Simulation summary

zirconium dioxide (space group P2_1/m) by PBE → shear modulus 68 GPa, Young's modulus of elasticity 177 GPa; vs observed: ZrO2 (monoclinic, P21/c): shear modulus 97 GPa (polycrystal, extrapolated to zero porosity); ZrO2 (phase not stated): Young's modulus 210 GPa (ceramic)
Rb3SbSe2F4 (space group C2) by derived from G0W0 from HSE06 → E_g(G0W0) − E_g(HSE06) 1.63 eV
Rh2Te (space group Cmcm) by PBE → volume 22.2 Å³ per atom
chalcopyrite copper aluminum disulfide by HSE06 → calculated minimum direct energy gap 3.14 eV; vs observed: band gap 3.45 eV
rubidium disulfide (space group Immm) by G0W0 with the Bethe-Salpeter equation (from r²SCAN) (remark: estimated for the indirect exciton, with the direct one at 2.74 eV) → calculated optical bandgap at the G0W0/BSE level 2.50 eV
NaCaAs (space group P-62m), start: HSE06 by derived from G0W0 from HSE06 → E_g(G0W0) − E_g(HSE06) 0.44 eV
GdBe4B (space group P6/mmm) by r²SCAN → shear modulus 103.5 GPa, Young's modulus of elasticity 237 GPa
KNaO (space group Fddd) by HSE06 → ΔH_f -1.03 eV per atom
MgIr2O6 (space group C2/m) by r²SCAN → crystal density 8.40 g/cm^3, cohesive energy 4.90 eV per atom
Cr3VO6 (space group R3) by r²SCANh → band gap calculated with the r2SCANh hybrid functional 2.06 eV, difference between the direct and fundamental band gaps (r2SCANh) 0.01 eV
L12 NiPt3 by r²SCAN → net magnetic moment μ 0.00 μB/atom
Mn5CuAu3 (space group Amm2) by r²SCAN → net magnetic moment μ 0.00 μB/atom
LaCrSiN (space group P4/nmm) by r²SCAN → maximum local moment m_max 2.83 μ_B, μ_0M_s 0.00 T, unsigned degree of spin polarisation at E_F 0.0 %, min(E_non-FM) − E_FM -317.2 meV per magnetic atom
Y13Ni6 (space group Im-3) by r²SCAN → ΔH_f -0.19 eV per atom
calcium ferrate(IV) (space group Pnma) by r²SCAN+U → volume 10.7 Å³ per atom
potassium aurate (space group Cmcm) by HSE06 → calculated band gap E_g 3.23 eV
NiHf2Te2 (space group I4/mmm) by r²SCAN+rVV10 → net magnetic moment μ 0.00 μB/atom
C3H7O3Br (space group P1) by r²SCAN+rVV10 → calculated band gap E_g 3.44 eV
Ca3La3Au8 (space group R3) by r²SCAN → crystal density 10.19 g/cm^3, E_hull (compound itself excluded from the hull) 7 meV/atom, cohesive energy 4.11 eV per atom, total DOS at the Fermi energy 0.74 per eV per atom
Fe3OsSb8 (space group P2/m) by r²SCAN → crystal density 8.77 g/cm^3, E_hull (compound itself excluded from the hull) 65 meV/atom, cohesive energy 3.49 eV per atom, total DOS at the Fermi energy 0.31 per eV per atom
RbNbF6 (space group R-3) by DD-r²SCANH with spin-orbit coupling → smallest vertical gap relative to the band gap E_g, both from DD-r2SCANH 0.02 eV
bismuth(III) sulfide (space group C2/c) by r²SCAN+rVV10 → ΔH_f -0.36 eV per atom; vs observed: Bi2S3 (bismuthinite, Pnma): formation enthalpy -141.8 kJ/mol (298 K)
MnRhO3 (space group R3) by HSE06 → maximum local moment m_max 4.05 μ_B, μ_0M_s 0.91 T, min(E_non-FM) − E_FM 0.0 meV per magnetic atom
Ca2CrVO6 (space group P2_1/c) by r²SCAN+U → net magnetic moment μ 0.00 μB/atom
KMg2Mn2As3 (space group P4mm) by r²SCAN → ΔH_f -0.66 eV per atom
CuGeTeO6 (space group C2) by r²SCAN → crystal density 6.15 g/cm^3, E_hull (compound itself excluded from the hull) 41 meV/atom, cohesive energy 4.19 eV per atom
Ti2ZnN (space group P63/mmc), compare: structure by PBEsol against the same structure → E − E_ref (PBEsol, ref: lower-energy structure in the trial report) 42 meV/atom
wurtzite AlAs (space group P63mc) by r²SCAN+rVV10 → net magnetic moment μ 0.00 μB/atom
Cs2CoMoCl6 (space group P2/c) by r²SCAN+U+rVV10 → net magnetic moment μ 0.00 μB/atom
BaNi2MnO6 (space group P312) by r²SCAN → ΔH_f -1.83 eV per atom
YPtSn (space group F-43m) by PBE → net magnetic moment μ 0.00 μB/atom
K2W3Mo3Te6 (space group P2_1/m) by a learned potential, on a structure that the potential relaxed and DFT didn't → volume of the MLFF-optimized structure without DFT optimization 36.72 Å³ per atom, MLIP formation energy (MLIP-relaxed structure, no DFT relaxation) -0.343 eV per atom, energy relative to competing phases from a machine-learning potential, on a geometry optimized with the potential but not with DFT 102 meV/atom